Computed values

| formula | symmetry | system | theory | remark | isotropic hyperfine parameter a for ¹¹B [MHz] | A_dip(¹¹B) (A∥ = A_iso + 2A_dip) [MHz] | ¹¹B nuclear quadrupole coupling eQV_zz/h [MHz] | Voronoi atomic spin population ρ [electrons] |
|---|---|---|---|---|---|---|---|---|
| BN | F4̄3m | H-Mg pair (Hᵢ–Mg_B), charge +1, spin 1/2, about Cs symmetry, nucleus: B with 4 N at 1.52 to 1.57 Å, 1.52 Å from the atom with the most spin, mean of 2 alike | PBEsol on HSE06 geometries | probably depends on the cell's size | -6.51 | 0.84 | -0.34 | 0.003 |
| diamond (C) | - | C-B pair (Cᵢ–B_C), charge 0, spin 1/2, about Cs symmetry, nucleus: B with 5 C at 1.54 to 1.89 Å, part of the defect, 1.54 Å from the atom with the most spin | DD-PBE0 on HSE06 geometries | - | -15.4 | 2.08 | 1.77 | 0.009 |